compound & method & result \\
\hline
individual Ir adatom on Ti(0001) at +1.5% (tensile) in-plane biaxial strain & DFT-PBEsol & nearest-neighbour distance to Ti at the preferred adsorption site 2.37 Å; adatom height at the lowest-energy site, relative to the outermost atom of the clean surface 1.62 Å; absolute Hirshfeld spin moment of the adatom at its most stable site 0.00 Bohr magnetons \\
single Pt adatom on a clean TiN(111) slab terminated by Ti & rev-vdW-DF2 & nearest-neighbour distance to Ti at the preferred adsorption site 2.51 Å; adatom height at the lowest-energy site, relative to the outermost atom of the clean surface 1.88 Å; Bader charge at the most stable site -1.12 e; absolute Hirshfeld spin moment of the adatom at its most stable site 0.02 Bohr magnetons \\